PBEsol+DMFT gives rock-salt TiN a largest lasting moment of a d shell in the paramagnet of 0.084 μB, a largest instantaneous moment of a d shell of 1.426 μB and a mass enhancement of the quasiparticles of 1.185.

PBEsol+DMFT predicts that TiAlSe (P4/nmm, No. 129) has a largest lasting moment of a d shell in the paramagnet of 0.200 μB, a largest instantaneous moment of a d shell of 1.612 μB and a mass enhancement of the quasiparticles of 1.171.

PBEsol+DMFT gives HoCo3B2 (P6/mmm) a largest lasting moment of a d shell in the paramagnet of 0.121 μB, a largest instantaneous moment of a d shell of 1.417 μB and a mass enhancement of the quasiparticles of 1.305.

PBEsol+DMFT predicts that HfTi2Al4 (I4/mmm, No. 139) has a largest lasting moment of a d shell in the paramagnet of 0.239 μB, a largest instantaneous moment of a d shell of 1.664 μB and a mass enhancement of the quasiparticles of 1.173.